DFT results

At the BEEF-vdW level, neutral antisite zinc on the arsenic sublattice in CsZnAs (P63/mmc, #194) (24-atom supercell) (remark: doubtful: the moment doesn't fit the electron count, so bands are partly filled on this k-mesh) shows a net spin magnetic moment per cell of 1.101 μB and a maximum site-projected spin moment of 0.080 μB.